Simulation summary

r²SCAN+rVV10 run on amorphous Nb2O5, reaction Nb-O + CH3OH → Nb-OCH3 + H-O of one molecule with one Nb-O bond, at one 3.39 Å bond picked for a low transition state, with the attacked Nb bonded to 5 O, and the leaving O to 2 Nb at angles of 113° and 134° to the bond, with the molecule beside it, before it reacts (remark: a learned potential made the glass; other bonds change too) finished: Bader charge on Nb at the site of attack = 2.78 e, partial charge (Bader) on the leaving O = -1.09 e, Bader charge on the O atom of the molecule = -1.25 e, transferred-H Bader charge = 0.67 e